Task: estimate the r²SCAN result for Ti2ZnCaO6 (No. 15).
Answer: mean atoms-in-molecules (AIM) charge on Ca 1.64 e, mean atoms-in-molecules (AIM) charge on Zn 1.34 e, mean atoms-in-molecules (AIM) charge on Ti 2.28 e and mean atoms-in-molecules (AIM) charge on O -1.26 e

Task: estimate the r2SCAN+rVV10 result for NaTlHgS2 (C2/m).
Answer: theoretical band-gap energy 1.2 eV

Task: estimate the r2SCAN+rVV10 result for PtLa4PSe2 (No. 10).
Answer: Fermi-level density of states g(E_F) in the presence of SOC 0.64 per eV per atom

Task: estimate the r²SCAN result for PbNp(PO4)2 (R-3).
Answer: ΔE_hull 18 meV per atom, cohesive energy per atom 5.66 eV per atom, density 6.64 g/cm^3 and formation energy per atom including spin-orbit coupling -2.572 eV per atom

Q: What does HSE06 give for InBiK2S4 (No. 10)?
A: The theoretical band-gap energy is 2.1 eV.

Q: What does r²SCAN give for Al2InMgSr (No. 44)?
A: The mean imaginary part of the interband dielectric function from 800 to 2500 nm is 21.

Task: estimate the r²SCAN result for ZnCo3La2Ge4 (No. 115).
Answer: 5d-projected local density of states at the Fermi level per eV per lanthanum atom 0.61, 4f-projected local density of states at the Fermi level per eV per lanthanum atom 0.092, 3d-projected local density of states at the Fermi level per eV per cobalt atom 1.00, 3d-projected local density of states at the Fermi level per eV per zinc atom 0.008, 4s-projected local density of states at the Fermi level per eV per germanium atom 0.026 and 4p-projected local density of states at the Fermi level per eV per germanium atom 0.31

Q: What does r²SCAN give for Au2Ag3La4 (No. 164)?
A: The rigidity modulus is 17.5 GPa, the elastic modulus (E) is 47.9 GPa, the Poisson coefficient is 0.37, the density is 9.09 g/cm^3, the bulk modulus is 58.0 GPa and the universal anisotropy index A^U is 0.31.

Task: estimate the r²SCAN result for SnNb6Sb (No. 200).
Answer: mean Bader basin volume V_Bader of Nb 17.1 Å³, mean Bader basin volume V_Bader of Sn 22.3 Å³ and mean Bader basin volume V_Bader of Sb 23.2 Å³

Task: estimate the r²SCAN result for Al15AuPt4La5 (No. 107).
Answer: 5d-projected local density of states at the Fermi level per eV per lanthanum atom 0.77, 4f-projected local density of states at the Fermi level per eV per lanthanum atom 0.084, 5d-projected local density of states at the Fermi level per eV per platinum atom 0.19, 5d-projected local density of states at the Fermi level per eV per gold atom 0.058 and 3p-projected local density of states at the Fermi level per eV per aluminum atom 0.31

Q: What does r2SCAN shifted to the HSE06 gap give for Pu3CrK2O12 (No. 12)?
A: The principal refractive index at 589 nm (axis inclined 56° to c) is 2.70, the refractive index at 589 nm in a direction 25° from the a axis is 2.96 and the b-axis refractive index at 589 nm is 3.18.

Q: What does r2SCAN+rVV10 give for C18H28CuN6O10 (No. 2)?
A: The number of electrons in occupied 2p states per C atom is 2.7, the band center ε_2p − E_VBM of occupied C states is -6.19 eV, the number of electrons in occupied 2p states per O atom is 4.6 and the band center ε_2p − E_VBM of occupied O states is -4.63 eV.